Within DFT (r2SCAN), a Ga_Au center in BaAu4Bi (F-43m) (on 1 of 16 sublattice sites) is found to have a substitution energy of 0.03 eV.
Within PBEsol+DMFT, a Sc_Ni center in trirutile NiTa2O6 (on 1 of 4 sublattice sites) is found to have a largest lasting moment of a d shell in the paramagnet of 1.874 μB and a largest instantaneous moment of a d shell of 1.915 μB.
LuCuO2 (R-3m) was studied in DFT-PBEsol, where its formation energy equals -2.37 eV/atom.
Zn substituting for Ga in α-Ga2O3 (R-3c) (1 in 16) was studied in PET-OMat-S (machine-learned potential), where its substitution energy equals 1.99 eV.
Within DFT-PBEsol, the (100) surface of CrCoPt2 (I4/mmm) (3.7 Å film) (remark: not the ground state) is found to have a work function of 5.26 eV.
An In_Zn center in HgZnSe2 (I-42d) (on 1 of 8 sublattice sites) was studied in DFT (r2SCAN), where its lattice constant a equals 6.002 Å, its lattice constant c equals 11.79 Å, its mean distance from the doped site to its 4 nearest neighbours equals 2.621 Å and its change in volume per atom equals 2.751 %.
Within vdW-DF-C09, Ta2W3S10 (Cm) is found to have a density of states within about 0.4 eV of the Fermi level of 0.335 states/eV per atom.
Within GAM, MgPb3Sn2Te6 (P-1) is found to have a calculated widest gap near the Fermi level of 0.591 eV and a calculated gap between filled and empty levels of 0.591 eV.
Within PET-OMat-S (machine-learned potential), a S_Se center in a sheet of CrSeBr (on 1 of 12 sublattice sites) is found to have a substitution energy of -0.25 eV.
A Fe_Sn center in Sn6SiO8 (I-4m2) (on 1 of 12 sublattice sites) was studied in hybrid DFT (HSE06), where its calculated widest gap near the Fermi level equals 2.039 eV, its calculated gap between filled and empty levels equals 2.039 eV, its net spin moment of the cell equals 4 μB and its largest spin moment on one atom equals 3.395 μB.
Within DFT (r2SCAN), a C_Ge center in SnGeSi6 (Pmm2) (on 1 of 4 sublattice sites) is found to have a substitution energy of 1.69 eV.
Within DFT-PBEsol, a neutral Cu interstitial in AsNbO4 (P-1) (36-atom cell, from the pure elements) (remark: doubtful: it includes the strain energy of another functional's geometry) is found to have a formation energy of 1.87 eV.
CuAgP2Se2 (Pmc21) was studied in r²SCAN-L (remark: doubtful: it includes the strain energy of another functional's geometry), where its energy of mixing from CuPSe and AgPSe in the Pnma structure equals 20.11 meV/atom.
Within PET-OMat-S (machine-learned potential), IrBiSb (P21/c) is found to have a shear modulus (Hill average) of 48.89 GPa, a Young's modulus (Hill average) of 126.6 GPa, a Poisson's ratio (Hill average) of 0.294, a longitudinal speed of sound in a polycrystal of 3.749 km/s, a transverse speed of sound in a polycrystal of 2.024 km/s and an elastic Debye temperature of 232.3 K.
Within SevenNet-0 (machine-learned potential), Mg3N2 (P63/mmc) is found to have a volume of 12.9 Å³/atom.
The (010) surface of MgTe2 (Pnnm) (7.0 Å film) was studied in DFT-PBEsol, where its surface energy equals 0.32 J/m2.
The (110) face of CuAlGe (F-43m) (film thickness 8.1 Å) was studied in DFT (LDA), where its calculated band gap equals 0.00 eV.
In2SeS (Pmn21) was studied in TASK, where its hole mass (harmonic mean over directions) equals 0.453 m_e.
Within PET-OMAD-S (machine-learned potential), Cd4ZnTe5 (I-4) is found to have a lowest optical phonon at the zone centre (negative if imaginary) of 42.80 cm⁻¹.
Within DFT-PBEsol, the (10-10) face of IrRh2NiAl4 (R-3m) (film thickness 3.6 Å) is found to have a surface energy of 2.34 J/m2.
The (100) face of CaTi2Ir2 (I4/mmm) (film thickness 8.4 Å) was studied in TASK, where its work function equals 2.92 eV.
Within DFT (LDA), a neutral Ge_i center in La2ScGe2 (P4/mbm) (30-atom simulation cell, with respect to the elemental phases) (remark: doubtful: it includes the strain energy of another functional's geometry) is found to have a formation energy of -0.85 eV.
Within EAM (force field), PtPd4 (I4/m) is found to have a volume of 14.6 Å³/atom.
Within rev-vdW-DF2, Hf5Ge3 (P63/mcm) is found to have a density of states within about 0.4 eV of the Fermi level of 0.490 states/eV per atom.